First-principles data

Within DFT-PBE, the (100) surface of TaNbAsP (Imm2) (8.4 Å film) is found to have a work function of 4.64 eV.
Mg₂ZnSi₃N₆ (Cm, no. 8) was studied in rev-vdW-DF2 (remark: doubtful: it includes the strain energy of another functional's geometry), where its formation energy equals -0.86 eV per atom.
Within DFT-PBEsol, the (110) surface plane of HfTaNbC₃ (I4mm, no. 107) (film thickness 9.0 Å) is found to have a density of states within about 0.2 eV of the Fermi level of 0.236 states/eV per atom.
Within DFT (LDA), the (100) surface plane of MgSn (Pmmn, no. 59) (film thickness 8.9 Å) is found to have a surface energy of 0.70 J/m².
Within DFT (r2SCAN), the (100) surface plane of AgO₄I (I-42m, no. 121) (film thickness 7.8 Å) (remark: doubtful: it includes the strain energy of another functional's geometry) is found to have a surface energy of 0.21 J/m².
Within DFT-PBE, Zr₆CN₅ (Cmmm, no. 65) is found to have a density of states within about 0.4 eV of the Fermi level of 0.285 states/eV per atom.
A (010) film of NaO2 (about 8 Å thick, with C for the outermost O) was studied in optB86b-vdW, where its density of states within about 0.2 eV of the Fermi level equals 0.366 states/eV per atom.
Sn substituting for Al in Al₄As₃P (P-43m, no. 215) (site fraction 1/16) was studied in DFT-PBE (remark: doubtful: the moment doesn't fit the electron count, so bands are partly filled on this k-mesh), where its calculated widest gap near the Fermi level equals 1.263 eV and its calculated gap between filled and empty levels equals 0.000 eV.
The (100) surface plane of HfNiGe₂ (Pmn2₁, no. 31) (film thickness 3.9 Å) was studied in DFT-PBEsol, where its work function equals 4.55 eV.
Cl substituting for Te (site 2 of 2) in tetraindium tritelluride (R-3m, no. 166) (16.7% Cl substitution) was studied in DFT (r2SCAN), where its density of states within about 0.4 eV of the Fermi level equals 0.339 states/eV per atom.
The (100) surface plane of rutile chromium dioxide (P4₂/mnm, no. 136) (film thickness 8.8 Å) was studied in DFT (LDA) (remark: doubtful: it includes the strain energy of another functional's geometry), where its surface energy equals 1.50 J/m².
The (010) surface plane of In₃AlGaN₂As₃ (Cm, no. 8) (film thickness 3.9 Å) was studied in DFT (LDA), where its electron affinity equals 3.82 eV.
Within PBEsol+D3(BJ), a 2D form of InGaSe₂ (P-3m1, no. 164) (1 layer thick) is found to have an electron effective mass of 0.16 electron masses.
Within DFT-PBE, a neutral Li-on-Ti antisite in LiTiO2 (I41/amd) (32-atom cell) is found to have a density of states within about 0.4 eV of the Fermi level of 0.280 states/eV per atom.
Within DFT-PBEsol, Nb substituting for Ta in TaPbS₂ (P6₃/mmc, no. 194) (25% Nb substitution) is found to have a mean distance from the doped site to its 6 nearest neighbours of 2.463 Å.
Within DFT-PBE, the neutral Rb vacancy in K2PtCl6-type Rb₂WCl₆ (cell size N_atoms = 36) (remark: doubtful: the average over energy may be far from the value at the Fermi level itself, and can even change the other way) is found to have a density of states within about 0.4 eV of the Fermi level of 0.753 states/eV per atom.
The (001) surface plane of cubic zirconium oxysulfide (film thickness 5.6 Å) was studied in HSE06@PBE, where its electron affinity equals 2.53 eV.
Sb substituting for Se (site 6 of 6) in SnPt₃S₂Se₆ (P3m1, no. 156) (site fraction 1/24) was studied in PET-OMat-S (machine-learned potential) (remark: doubtful: it includes the strain energy of another functional's geometry), where its substitution energy equals 0.33 eV.
Within PET-OMat-S (machine-learned potential), a neutral Ge-on-Si antisite defect in Si₃Ge₃N₈ (R3, no. 146) (28-site supercell, all Δμ = 0 relative to the elemental phases) is found to have a formation energy of 2.29 eV.
A slab model of the (111) surface of palladium (ca. 13 Å thick, outermost palladium exchanged for gold) was studied in DFT-PBE, where its density of states within about 0.2 eV of the Fermi level equals 1.333 states/eV per atom.
RbMo₃Te₃ (P6₃/m, no. 176) was studied in PET-OMAD-S (machine-learned potential), where its volume equals 27.3 Å³ per atom.
The (110) surface of MgZnO2 (P4/mmm) (6.3 Å film) was studied in HSE06@PBE, where its electron affinity equals 2.71 eV.
The (110) surface plane of thortveitite-type indium disilicate (film thickness 5.2 Å) was studied in DFT-PBEsol, where its ionization energy equals 7.14 eV.
Within MACE-MPA-0 (machine-learned potential), VNiSi (F-43m, no. 216) is found to have a volume of 13.7 Å³ per atom.